Q: What does r2SCAN+rVV10 shifted to the HSE06 gap give for LiCeYS4 (Imma, no. 74)?
A: The theoretical offset of the absorption onset above the band gap is 0.17 eV, the direct absorption onset at α = 10 μm⁻¹ is 2.73 eV, the direct-transition absorption coefficient α(589 nm) is 0.00 per μm and the ideal solar cell efficiency for a 0.5 μm thick absorber with direct absorption only is 13.5 %.

Q: What does r²SCAN give for BiTiGeO6 (P-31c, no. 163)?
A: The avg. Bader vol. (Bi) is 15.6 Å³, the avg. Bader vol. (Ti) is 6.8 Å³, the avg. Bader vol. (Ge) is 6.0 Å³ and the avg. Bader vol. (O) is 12.7 Å³.

Q: What does r²SCAN give for CaAl7 (Fm-3m)?
A: The lightness (L*) is 93, the CIELAB a* is 0.00, the b* is -1 and the colour coordinate C* (CIELAB) is 1.

Task: estimate the r2SCAN shifted to the HSE06 gap result for Ba2LaOsO6 (C2/m).
Answer: theoretical offset of the absorption onset above the band gap 0.71 eV, direct absorption onset at α = 10 μm⁻¹ 2.93 eV, direct-transition absorption coefficient α(589 nm) 0.00 per μm and ideal solar cell efficiency for a 0.5 μm thick absorber with direct absorption only 5.2 %

Task: estimate the r2SCAN+rVV10 result for Ca2HfSe4 (Pbam).
Answer: modulus of elasticity in shear 28.2 GPa, modulus of elasticity 72.4 GPa, Poisson ratio 0.28, density 5.35 g/cm^3, bulk modulus under hydrostatic loading 55.2 GPa and universal elastic anisotropy (A_U) 0.50

Task: estimate the r²SCAN result for Ba2Pd4SnAs3 (P-4m2, no. 115).
Answer: mean Bader charge on barium atoms 1.29 e, mean Bader charge on palladium atoms -0.42 e, mean Bader charge on tin atoms 0.37 e and mean Bader charge on arsenic atoms -0.42 e

Task: estimate the r²SCAN result for Ni6ZnP3 (Cmc21, no. 36).
Answer: ρλ figure of merit along the worst transport axis 51.9 ×10⁻¹⁶ Ω m²

Task: estimate the r2SCAN shifted to the HSE06 gap result for K3PuV2O8 (P-3m1, no. 164).
Answer: static index of refraction (electronic only) 1.98, high-frequency dielectric constant 3.91, RI at 589 nm 2.20, birefringence Δn at long wavelengths 0.011, optical birefringence at 589 nm 0.177 and direct absorption onset at α = 1 μm⁻¹ 2.30 eV

Q: What does r²SCAN give for BaZn2Ga2 (P4/nmm, no. 129)?
A: The mean Bader charge on barium atoms is 1.21 e, the mean Bader charge on zinc atoms is -0.23 e and the mean Bader charge on gallium atoms is -0.37 e.

Task: estimate the r²SCAN result for Y4Rh7Si6 (Im-3m, no. 229).
Answer: ε_2 at 0.5 eV excluding the intraband (Drude) term 43, ε_2 at 0.75 eV excluding the intraband (Drude) term 29, ε_2 at 1 eV excluding the intraband (Drude) term 20, ε_2 at 1.25 eV excluding the intraband (Drude) term 16, ε_2 at 1.5 eV excluding the intraband (Drude) term 17 and ε_2 at 2 eV excluding the intraband (Drude) term 26

Task: estimate the r2SCAN+rVV10 result for RbNaSrBr4 (P21/m).
Answer: m_e* at 17° from a 0.41 m₀ and effective mass of electrons in the plane perpendicular to that direction 0.39 m₀

Task: estimate the r2SCAN+U result for V3O2(BO3) (P21212, no. 18).
Answer: V 3d electron count per atom (filled states) 3.4, V 3d-band center vs. VBM (occupied states) -1.82 eV, B 2p electron count per atom (filled states) 1.0, B 2p-band center vs. VBM (occupied states) -7.71 eV, O 2p electron count per atom (filled states) 5.0 and O 2p-band center vs. VBM (occupied states) -5.77 eV

Task: estimate the r²SCAN result for Hf2Rh5P (Pbam).
Answer: optical absorption per unit volume of a small spherical particle in water between 400 and 700 nm 9.2 μm²/μm³ and optical absorption per unit volume of a small spherical particle in water between 700 and 1350 nm 3.2 μm²/μm³

Task: estimate the HSE result for Na2LiCdCl5 (Cmc21, no. 36).
Answer: theoretical band gap 5.1 eV

Q: What does r²SCAN give for CaMnCoAs2 (Cm)?
A: The Mn quadrupolar coupling magnitude is 11.7 MHz, the highest NQR transition frequency for Mn is 3.15 MHz, the principal EFG component V_zz at the Co site is 2.08 ×10²¹ V/m², the electric field gradient asymmetry η at the cobalt nucleus is 0.47, the Co quadrupolar coupling magnitude is 21.1 MHz and the highest NQR transition frequency for Co is 4.43 MHz.

Task: estimate the r²SCAN result for CuNiIrS4 (Imma).
Answer: shortest Cu–S bond length 2.27 angstrom, shortest Ni–S bond length 2.30 angstrom and shortest Ir–S bond length 2.35 angstrom